r2SCAN+SOC gives Hf_Zr (14-fold site) in Zr3Sb4 [I4/mmm] (1 of 15 replaced) a N(E) within ~0.4 eV of E_F of 0.465 states/eV per atom.
optB88-vdW predicts that Bi_Se (site 2 of 6) in Zr3HfSe6Te2 [P3m1] (1 of 18 replaced) has a N(E) within ~0.4 eV of E_F of 0.286 states/eV per atom.
LDA predicts that Ru substituting for Ir in ullmannite-type IrSbSe [P213] (1 in 8) (remark: doubtful: it includes the strain energy of another functional's geometry) has an energy of substitution of 0.92 eV.
r2SCAN predicts that a RuZr5(100) slab [C2/m] (5.1 Å thick) has a N(E) within ~0.2 eV of E_F of 1.366 states/eV per atom.
rVV10 predicts that an atomically thin sheet of CuF3 (copper trifluoride) [C2/m] (thickness 1 layer) has a valence band maximum below the vacuum level of 9.61 eV.
r2SCAN+SOC gives a RuLaGe3(100) slab [I4mm] (6.6 Å thick) (remark: doubtful: it includes the strain energy of another functional's geometry) a surface formation energy of 1.17 J/m^2.
HSE06 predicts that Al2In2AsSb3 [Pm] has a calculated maximum gap around the Fermi energy of 0.412 eV and a calculated energy separation between the highest filled and lowest empty states of 0.412 eV.
r2SCAN gives Pb_Sn (site 4 of 5) in Sn5Ge4Si [C2] (1 of 15 replaced) an a-axis lattice constant of 6.098 Å, a b lattice parameter of 30.73 Å, a cell length c of 4.312 Å, an average distance from the dopant site to its 4 nearest neighbors of 2.712 Å and a ΔV/V (per-atom volumes) of 0.671 %.